Ru<sub>8</sub>Co in C2/m by GFN1-xTB (tight binding) -> volume 13.6 Å³ per atom
CoNiRu2Cu3 in Imm2 by PET-OMat-S (machine-learned potential) -> volume 12.2 Å³ per atom
Sc4Zr in I4/m by PET-OMAD-S (machine-learned potential) -> volume 23.0 Å³ per atom
MgCd3Zn2Te5Se in Cm by r2SCAN -> volume 31.6 Å³ per atom